Q: What does r²SCAN give for H₃IrTh (P-6m2)?
A: The computed band gap is 0.05 eV.

Task: estimate the HSE result for BiLi₃O₃ (P-3).
Answer: computed band gap 4.20 eV

Task: estimate the r²SCAN result for Ca₂NO₃P (Pnma).
Answer: computed band gap 4.62 eV

Q: What does HSE give for AuCaF₇ (Imma)?
A: The computed band gap is 3.35 eV.

Q: What does HSE give for F₇SiY (P2₁)?
A: The computed band gap is 10.18 eV.

Q: What does r²SCAN give for Ni₅Sb₅Sc₂Y₃ (Imm2)?
A: The computed band gap is 0.35 eV.

Task: estimate the r²SCAN result for F₃Pb (R-3m) (no spin).
Answer: computed band gap 3.99 eV

Q: What does r²SCAN give for LiNdO₂ (R-3m) (remark: 4f levels left out)?
A: The computed band gap is 4.44 eV.

Task: estimate the HSE result for Li₃Sb₄Y₃ (I-43d).
Answer: computed band gap 0.70 eV

Task: estimate the DD-RSH-CAM with spin-orbit coupling result for Cl₆K₂Pb (P2₁/c).
Answer: computed band gap 5.04 eV

Q: What does HSE give for AuCs₂CuF₈ (Immm)?
A: The computed band gap is 3.49 eV.

Q: What does HSE give for ZnB2O4 (I-4)?
A: The computed band gap is 6.99 eV.

Q: What does HSE give for Na2MgSn (P63/mmc)?
A: The computed band gap is 0.26 eV.

Task: estimate the r²SCAN+rVV10 result for Ba₂BiLaO₆ (C2/m).
Answer: computed band gap 2.63 eV
When it is measured, the optical gap is 1.77 eV (monoclinic double perovskite, powder, diffuse reflectance).

Task: estimate the HSE result for ClIZr (C2/m).
Answer: computed band gap 1.06 eV

Q: What does r²SCAN0 give for NaTl2ScF6 (Fm-3m)?
A: The computed band gap is 6.73 eV.